{"compound": "amorphous InGaZnO4 of low density (4.75 g/cm³)", "system": "Zn atom (neighbours O at 1.84, 1.90 and 1.95 Å; nearest metal In at 2.89 Å; 2.28 Å from the defect) at an O vacancy (charge +2; the missing O was bonded to 1 In, 1 Ga and 1 Zn; nearest metals Zn at 2.3 Å, In at 3.3 Å, Ga at 3.3 Å and In at 3.6 Å)", "method": "LAK on r2SCAN geometries", "remark": "such values missed their lab check; a learned potential made the glass", "zinc-67 quadrupolar coupling C_Q [MHz]": 53.1, "asymmetry ηQ of the quadrupole coupling tensor": 0.42}